Simulation summary

compound, space group, system, method, remark, result, measured
Pt6Ge3Si, C2/m, "Au substituting for Pt (next to 3 Ge, 5 Pt and 2 Si), 1 in 18", DFT-LDA, doubtful: it includes the strain energy of another functional's geometry, energy of substitution 0.9 eV, -
CaCu2P2, P4/nmm, "(100) surface, 4.0 Å film", BEEF-vdW, -, electron work function 4.2 eV, -
SnCo₂Mn, "Fm3̄m, No. 225", -, DFT (PBEsol), -, N(E) within ~0.4 eV of EF 0.443 states/eV per atom; spin polarisation in the vicinity of the Fermi level 48.95 %; maximum site-projected spin moment 3.146 μB, "ordered moment 3.6 μB (L2_1, for Mn)"
TiPd2In, Fm-3m, "(110) surface, 4.5 Å film", MS-B86bl, doubtful: it includes the strain energy of another functional's geometry, E_surf 1.3 J/m2, -